Relaxed structures from a DFT study of interstitial Ga near the interface of amorphous HfO2 on amorphous In3GaZn2O8

They can include metastable forms and reference structures, such as a clean host or a free molecule. Learned potentials proposed many of the starting structures, and made any amorphous part.

A periodic cell (Ga21Hf80In60O320Zn40, charge +3), relaxed in HSE06:
521
Lattice="11 11 0 -11 11 0 0 0 26.6804" pbc="T T T"
In -9.282 9.308 0.201
O 4.571 5.791 0.35
In 1.672 9.264 0.289
O 4.312 16.745 0.32
Zn -3.949 14.107 0.367
O 5.115 10.945 0.517
O -5.976 11.009 0.552
Ga 0.88 4.103 0.701
O -7.573 8.275 0.714
O 3.464 8.294 0.654
Ga 0.815 15.114 0.76
In -1.386 1.863 0.9
O -0.459 5.414 0.908
In -1.255 12.773 0.986
O -0.477 16.466 0.957
O 0.353 7.823 1.132
Zn 5.105 12.852 1.098
Zn -6.143 12.814 1.248
O -3.879 15.932 1.216
O 0.3 18.885 1.15
O -3.99 5.287 1.428
Zn -4.137 7.352 1.406
O -3.562 9.711 1.424
O -2.183 7.343 1.548
O 7.486 9.701 1.502
O -2.261 18.318 1.619
In -1.283 20.494 1.713
In -1.41 9.371 1.796
O 0.614 2.677 1.92
O 1.991 5.111 1.911
O 0.682 10.24 1.911
O -10.248 10.252 1.871
O 0.628 13.592 1.902
In 3.663 6.53 2.044
In -6.176 9.511 1.963
In 4.694 9.548 1.981
In -9.157 11.997 2.038
In 1.911 11.95 1.971
O 1.89 16.084 2.003
In 3.622 17.518 2.093
In -2.108 5.277 2.327
Zn -3.788 11.419 2.315
Zn 7.239 11.444 2.313
Ga 0.73 6.466 2.376
Zn 7.14 8.022 2.425
O 3.59 13.149 2.425
O -4.463 13.378 2.35
In -2.112 16.284 2.354
Ga 0.67 17.494 2.398
O -1.773 11.396 2.497
O 9.274 11.46 2.453
O 6.426 13.273 2.537
Zn 5.925 15.126 2.462
O -7.484 13.157 2.577
O -1.85 3.219 2.74
O -5.651 7.624 2.738
O -1.784 14.213 2.725
Zn -4.877 15.246 2.827
O 5.265 7.705 2.885
O -7.879 10.421 2.953
O 3.073 10.436 2.979
O 2.123 7.402 3.195
O 2.067 18.366 3.248
Zn 2.995 3.871 3.295
Zn 3.017 14.818 3.266
O 4.585 16.042 3.437
O 4.553 5.087 3.452
O -5.233 10.739 3.544
O 5.768 10.668 3.529
O -0.494 5.95 3.638
In 1.478 9.253 3.715
O -0.603 17.059 3.696
In 1.552 20.269 3.697
O -0.687 20.196 3.85
O -0.774 9.076 3.882
Zn 4.249 11.875 3.865
In -0.016 3.413 3.982
Zn -6.828 11.789 3.954
Zn -3.143 13.46 3.995
Zn 7.78 13.465 3.979
In 0.013 14.274 4.003
O -3.487 16.303 4.001
O -3.103 5.623 4.234
O 0.705 1.313 4.271
O 0.663 12.225 4.3
O 7.396 8.106 4.504
In -1.087 11.089 4.545
In 9.961 11.196 4.513
In -5.261 6.582 4.661
In 5.584 6.568 4.715
In -1.796 7.364 4.674
O 1.826 14.976 4.745
In -1.595 18.538 4.734
O 1.823 4.019 4.778
O -3.754 8.106 4.831
O -3.011 11.706 4.939
O 7.999 11.662 4.912
In -4.395 9.938 5.327
In 6.644 9.898 5.29
O 3.472 12.289 5.517
O -1.313 14.615 5.537
O -1.221 3.65 5.626
O -7.526 12.341 5.589
O 3.725 6.909 5.699
O -9.168 9.27 5.742
O -4.034 14.098 5.693
O 7.053 14.079 5.686
O 3.804 17.892 5.661
O 1.801 9.317 5.755
Ga -3.008 15.669 5.783
Ga -2.933 4.647 5.856
In 2.593 16.233 6.221
In 2.543 5.249 6.274
O -4.694 5.511 6.341
O -6.291 9.701 6.316
O 4.742 9.659 6.286
In 1.528 12.04 6.263
In -9.478 12.166 6.27
O -4.618 16.678 6.348
O -1.126 7.89 6.547
Ga -7.67 8.446 6.522
Ga 3.296 8.487 6.541
O -0.384 11 6.532
O 10.662 11.065 6.517
O -1.143 19.049 6.624
Ga 4.266 11.361 6.917
In 7.614 12.392 6.946
Zn -5.536 14.519 6.939
Zn 5.499 14.569 6.89
Zn 0.271 9.14 7.002
Ga -6.768 11.369 6.991
In -3.406 12.426 6.963
Zn 0.361 20.218 7.022
O 7.423 10.303 7.159
O -3.576 10.357 7.193
O -2.118 16.36 7.274
O -2.2 5.286 7.447
O -5.453 12.541 7.448
O 5.567 12.538 7.395
O 0.984 16.485 7.442
O 3.866 4.332 7.516
O 0.975 5.499 7.523
O 3.828 15.248 7.496
In -0.465 14.944 7.609
In -0.459 3.952 7.674
O 0.848 2.264 7.936
Ga -1.866 7.015 7.947
O 2.735 11.224 7.897
O -8.312 11.257 7.939
O 0.835 13.221 7.889
O -1.933 13.315 8.04
Ga -1.863 18.038 7.951
O -1.936 2.287 8.056
Zn -4.658 6.039 8.169
Zn -4.682 17.065 8.203
O 2.776 19.096 8.243
O 2.786 8.099 8.261
In -0.722 11.569 8.568
In 10.297 11.579 8.577
O -3.479 7.535 8.729
O 7.531 7.534 8.745
O -4.66 15.1 8.784
O 6.32 15.066 8.802
O 0.45 9.754 8.871
O 0.466 20.778 8.894
Zn 1.451 6.711 9.015
Zn 1.451 17.686 8.96
In -3.978 9.634 9.081
In 7.025 9.643 9.084
O -0.61 7.01 9.296
O -0.594 18.005 9.282
Zn 5.412 12.309 9.421
Zn -8.885 12.92 9.389
Zn 2.103 12.933 9.357
In 2.585 9.766 9.547
Zn -5.576 12.306 9.475
In 4.301 4.466 9.59
In -8.409 9.761 9.558
O -5.982 10.375 9.559
O 5.017 10.373 9.557
In 4.292 15.45 9.552
In -2.997 3.345 9.749
O -1.985 10.039 9.733
O 9.024 10.033 9.72
O 7.285 12.233 9.7
O -3.701 12.274 9.715
O -0.999 15.24 9.748
O -0.989 4.22 9.794
O -5.749 6.403 9.826
In -2.991 14.356 9.754
O 5.26 6.41 9.865
O 3.968 13.437 9.877
O -7.019 13.454 9.89
O 2.636 16.642 10.232
O 2.65 5.66 10.27
Ga -0.523 8.792 10.271
Ga -0.511 19.791 10.269
O -0.585 1.189 10.527
O -0.593 12.195 10.513
O 1.304 8.037 10.727
O 2.293 11.444 10.734
O 1.31 19.03 10.716
Ga -1.219 5.893 10.785
O -8.686 11.439 10.764
Ga -1.213 16.893 10.773
In -4.016 7.038 10.988
In 6.997 7.047 11.023
In 3.755 18.161 11.131
O 1.642 2.958 11.196
O -3.007 5.256 11.163
In 3.769 7.178 11.168
O -4.361 9.057 11.155
O 6.635 9.06 11.152
In 8.507 11.569 11.24
O 1.635 13.957 11.174
O -3.004 16.259 11.167
O -1.854 7.653 11.33
In -2.494 11.578 11.251
O -1.841 18.653 11.322
O -7.433 9.131 11.523
O 3.56 9.148 11.54
Ga -5.842 10.109 11.542
Ga 5.157 10.117 11.53
In -0.403 3.021 11.581
In -0.402 14.025 11.566
O -2.503 2.69 11.762
Zn 0.737 11.379 11.843
O -2.488 13.701 11.768
Zn -10.254 11.377 11.857
In -7.441 12.909 11.934
In 3.548 12.904 11.918
O 4.046 4.071 12.101
In 2.026 4.775 12.119
O -0.221 9.687 12.093
O 4.034 15.059 12.091
In 2.018 15.776 12.099
O -0.213 20.682 12.093
O -0.133 5.225 12.168
O -5.578 11.87 12.204
O 5.415 11.87 12.208
O -0.143 16.21 12.157
O -5.608 6.744 12.54
O 5.402 6.756 12.576
In 1.302 8.329 12.802
In 1.308 19.311 12.791
Zn -2.963 4.199 12.9
Zn -2.946 15.204 12.91
O -2.952 10.701 13.027
O 8.036 10.682 13.005
In -1.902 8.793 13.084
In -1.89 19.79 13.085
O -0.165 1.527 13.162
O 2.601 6.607 13.182
O -0.17 12.519 13.159
O 2.593 17.587 13.157
Ga 4.988 5.087 13.27
Ga 4.956 16.091 13.262
O -8.369 12.018 13.585
O 2.627 12.003 13.577
O -5.804 9.85 13.665
O 5.199 9.852 13.68
O -4.605 15.074 13.795
O 6.384 15.107 13.796
O -0.316 7.491 13.862
O 1.24 14.942 13.948
O -0.313 18.476 13.858
O 1.24 3.947 13.966
Zn -5.145 8.04 13.979
Zn 5.87 8.053 14.038
O 7.727 7.731 14.1
O -3.284 7.752 14.115
Hf -4.629 11.394 14.22
Hf 6.361 11.407 14.194
Zn -7.629 10.365 14.341
O -1.807 4.596 14.409
Hf -0.034 5.582 14.366
Zn 3.382 10.366 14.358
O -1.812 15.602 14.426
Hf -0.036 16.572 14.377
Hf 1.202 2.038 14.693
O 2.217 8.775 14.686
Zn 9.805 11.741 14.694
Zn -1.211 11.765 14.705
Hf 1.198 13.047 14.678
O 2.232 19.763 14.655
O 4.337 5.301 15.008
O 4.315 16.302 15.003
O -5.777 12.913 15.098
O 5.218 12.934 15.084
Hf 3.159 6.984 15.326
O -10.491 10.969 15.39
O 0.511 10.99 15.416
O -2.908 11.424 15.41
O 8.088 11.441 15.358
Hf 3.132 18 15.353
Zn -2.721 6.731 15.582
Zn -2.708 17.723 15.578
O -0.553 2.447 15.674
O -6.103 7.969 15.685
O 4.876 8.008 15.722
O -0.548 13.468 15.663
O 1.486 5.951 15.821
Hf -5.154 14.875 15.767
Hf 5.826 14.915 15.761
O 1.483 16.914 15.823
O -1 5.949 16.249
O -5.134 10.742 16.182
O 5.877 10.775 16.203
O -8.528 13.395 16.243
O 2.478 13.367 16.233
O -7.877 10.716 16.301
O 3.16 10.69 16.342
O -0.995 16.947 16.27
Hf -1.751 3.868 16.423
O -4.042 5.45 16.401
O -3.503 13.785 16.397
O 7.492 13.809 16.359
O -4.007 16.416 16.391
Hf -1.75 14.875 16.452
Hf 1.368 9.743 16.654
Hf -9.637 9.75 16.684
Hf -6.647 12.2 16.842
Hf 4.354 12.238 16.82
O -3.341 7.932 17.094
O 7.62 7.94 17.075
Hf -5.173 8.92 17.209
O 2.515 7.819 17.305
Hf 5.822 8.976 17.285
Hf -3.187 11.904 17.338
Hf 7.802 11.917 17.275
O 4.669 14.419 17.348
O 2.496 18.825 17.279
O -0.19 19.287 17.343
O -0.188 8.279 17.385
O -6.301 14.392 17.352
O 0.141 4.126 17.598
Hf 0.602 6.383 17.632
O 0.138 15.116 17.616
Hf 0.655 17.417 17.644
O -1.481 10.67 17.685
O 9.491 10.689 17.653
Hf 2.008 3.308 17.924
Hf 2.012 14.305 17.914
O -2.349 4.662 18.215
O -1.777 2.073 18.269
O -5.055 12.252 18.316
O 5.964 12.307 18.296
O -1.734 13.058 18.266
O -2.368 15.632 18.259
Hf -1.938 19.809 18.307
Hf -3.907 6.018 18.37
O 5.287 7.331 18.407
O -5.677 7.371 18.445
Hf -1.936 8.808 18.374
Hf -3.931 17.011 18.351
O -6.49 9.881 18.539
O -3.753 10.027 18.54
O 7.248 10.063 18.524
O 1.38 10.608 18.501
O -9.719 10.685 18.483
O 2.179 5.201 18.711
O 4.577 9.801 18.744
O -7.637 12.89 18.678
O 3.388 12.883 18.683
O 2.192 16.173 18.714
O 0.875 2.127 19.124
O 0.912 13.106 19.094
Hf 3.5 8.061 19.179
Hf -0.446 11.534 19.235
Hf 10.435 11.556 19.275
Hf -0.943 3.682 19.432
Hf -7.38 8.145 19.391
Hf -5.756 13.975 19.42
Hf 5.214 13.995 19.42
Hf -0.934 14.658 19.44
O -4.988 15.792 19.389
O 6.068 15.752 19.39
O -0.319 5.875 19.527
O -2.64 7.18 19.519
O -0.306 16.886 19.517
O -2.659 18.187 19.479
O 1.458 7.729 19.766
O 1.522 18.72 19.77
O -0.893 20.408 19.924
O -0.947 9.485 20.033
Hf -5.099 10.69 20.042
Hf 2.629 11.587 20.078
Hf -8.522 11.657 20.062
Hf 6.247 11.016 20.154
O 6.788 13.255 20.515
O -4.152 13.408 20.47
Hf 1.524 5.782 20.637
O 3.647 6.622 20.622
Hf 1.542 16.782 20.628
O 3.643 17.555 20.649
O -1.157 2.007 20.723
O -2.296 4.488 20.742
O -6.485 12.032 20.715
O -1.099 12.877 20.709
O 2.965 9.598 20.771
O -8.297 9.715 20.768
O 4.558 12.059 20.763
O -2.215 15.499 20.803
O -5.94 9.032 20.926
O 0.515 4.011 21.029
O 0.78 11.126 21
O -10.387 11.187 21.011
O 0.527 14.972 21.016
O 7.987 10.894 21.064
O -6.7 14.681 21.137
O 4.332 14.715 21.146
Hf -1.695 17.384 21.118
Hf -1.686 6.33 21.156
Hf 0.78 9.054 21.232
Hf 0.677 20.073 21.207
O -3.684 10.63 21.42
O 5.838 9.619 21.66
O -8.696 12.917 21.689
O 2.342 12.935 21.65
O 0.132 6.972 21.918
Hf -3.561 14.5 21.931
O 0.101 17.986 21.893
Hf 0.389 13.134 22.041
Hf 7.461 14.442 21.951
Hf 0.337 2.154 22.066
O -2.955 7.601 22.1
O -2.99 18.66 22.059
Hf 4.382 5.489 22.158
Hf 4.408 16.526 22.225
O -4.573 5.187 22.403
O -4.599 16.241 22.355
O 2.293 5.632 22.537
Hf 7.97 9.618 22.545
O 2.261 16.662 22.535
Hf -7.115 9.158 22.603
Hf 4.047 9.239 22.606
Hf -6.862 13.132 22.629
Hf 4.124 13.209 22.646
Hf -2.758 9.504 22.654
O 2.026 8.562 22.85
O -0.737 9.402 22.808
O -0.928 20.398 22.762
O 1.937 19.576 22.868
O -2.115 5.389 23.09
O -6.75 11.036 23.129
O -2.145 16.468 23.139
O 4.789 7.36 23.248
O 4.022 11.15 23.18
O -4.809 13.328 23.197
O 6.167 13.346 23.246
O -2.122 13.648 23.192
O -2.187 2.661 23.297
O -6.218 7.389 23.295
O -6.895 15.064 23.647
O 4.03 15.093 23.621
O 0.559 0.674 23.706
O 0.638 11.695 23.731
Hf -3.761 17.634 23.695
O 0.394 3.244 23.804
Hf -3.724 6.569 23.802
Hf 1.379 6.874 23.807
O 0.41 14.25 23.797
Hf 1.313 17.869 23.812
O 8.506 10.925 24.203
O -3.682 8.631 24.269
O 7.149 8.657 24.29
O -2.356 10.91 24.257
Hf -1.284 4.219 24.549
Hf -3.443 12.682 24.542
O -7.827 12.809 24.496
Hf -1.305 15.182 24.501
O 3.201 12.963 24.628
Hf -0.587 21.252 24.596
Hf -0.448 10.255 24.675
Hf 7.493 12.723 24.699
O 3.857 9.271 24.811
O -0.048 5.931 24.901
O -7.263 9.24 24.886
O 6.093 11.21 24.933
O -0.159 16.944 24.919
O -5.246 5.8 25.007
O 5.79 5.854 25.014
O -4.83 11.192 24.969
O 2.77 17.322 25.049
O 2.847 6.318 25.103
O 0.62 8.524 25.247
O 0.525 19.519 25.249
Hf 1.171 1.883 25.254
Hf -6.857 11.162 25.274
Hf 4.102 11.216 25.266
Hf 1.158 12.962 25.261
O -3.018 14.519 25.367
O -2.58 6.221 25.493
Hf 4.442 7.467 25.49
O -2.911 3.479 25.576
Hf 3.969 4.324 25.602
Hf -6.549 7.384 25.58
Hf 3.856 15.299 25.593
O -2.724 17.392 25.597
Hf -3.716 9.843 26.049
Hf 7.231 9.869 26.072
O -0.195 0.561 26.157
O -0.358 3.135 26.204
O 2.22 3.555 26.224
O -1.688 9.165 26.205
O -0.138 11.598 26.192
O -0.427 14.181 26.211
O -1.762 20.17 26.203
Zn -4.23 4.686 26.297
Hf -0.972 7.112 26.345
O 2.137 14.564 26.295
O -5.822 13.948 26.391
O 5.289 14.124 26.356
Hf -0.977 18.164 26.355
O -4.964 8.291 26.539
O 2.404 11.3 26.54
O -8.619 11.373 26.515
O 7.917 11.921 26.632
O 6.129 8.05 26.673
O -3.071 12.216 26.652
Ga -4.306 17.208 26.654
